rubidium chromium neptunium selenide Rb3CrNp3Se8 in R-3m / r²SCAN+rVV10 / formation energy: -1.55 eV per atom